{"compound": "orthorhombic K2C3O3N3H (dipotassium hydrogen cyanurate)", "space_group": "#63", "method": "r2SCAN meta-GGA", "quadrupole coupling size (H) [MHz]": 0.206, "highest NQR line (H) [MHz]": 0.164}